First-principles data

Compound; Space group; Case; Theory; Remark; Result
La2Co2O3S2; I4/mmm; -; HSE; not the ground state; volume 16.1 Å³ per atom
Zr2Ag3Ge; Pmm2; on the lattice of Zr2Zn3Ge; r²SCAN; -; lowest optical phonon at the zone centre (negative if imaginary) -28.75 cm⁻¹
HfTi2SiC4; P3m1; -; DFT-LDA; -; calculated smallest direct gap 0.763 eV
LiSrAs; P4/nmm; -; DFT-LDA; -; elastic Debye temperature 330.4 K